| Compound | System | Method | d(H–In) for the 2 closest In neighboring H or its starting site [Å] | H–In stretching force constant for the 2 nearest In atoms among the neighbors of H and of its initial site [eV/Å²] | H···In contact distance for the 3rd to 4th closest of the In atoms adjacent to H or to its site before relaxation [Å] | H–In stretching force constant for the 3rd to 4th nearest In among the neighbors of H and of its initial site [eV/Å²] |
|---|---|---|---|---|---|---|
| InP | hydrogen at the phosphorus position, net charge +2, off-centre H in the optimised geometry | GGA-PBEsol | 2.08 | 0.5 | 3.70 | -0.2 |